Computed values

r2SCAN+rVV10 on rescaled rev-vdW-DF2 geometries gives subsurface O_i in Ir(111) (least strongly bound atom of the O adlayer (15.5 nm⁻², 9 per cell), lowest-energy site at a depth of 2.15 to 4.3 Å, other adatoms remaining on the surface) (remark: the same calculation in rev-vdW-DF2 missed its lab check on pure metals; reference state: metastable, as a structure with a displaced host atom lies lower) a relative energy (on-surface oxygen taken as zero) of 1.99 eV.
RPBE on rescaled rev-vdW-DF2 geometries gives O at a subsurface interstitial site of the Co/Si-terminated CoSi(100) surface (least tightly bound of 8 adsorbed O per cell (10.3 per nm²), incorporated at its most favorable site up to 2.15 Å into the slab, with the others kept on the surface) (remark: the same calculation in rev-vdW-DF2 missed its lab check on pure metals; reference state: metastable, as a structure with a displaced host atom lies lower) a relative energy (on-surface oxygen taken as zero) of 1.19 eV.